CsRbBr4 in No. 12 by r²SCAN+SOC → ΔHf -1.49 eV per atom
AgSn2 in No. 58 by DFT (LDA) (remark: doubtful: it includes the strain energy of another functional's geometry) → ΔHf 0.07 eV per atom
PdInNiSn2 in No. 156 by optB86b-vdW → ΔHf -0.23 eV per atom
BaLaRuO4 in No. 107 by DFT-HSE06 → ΔHf -2.38 eV per atom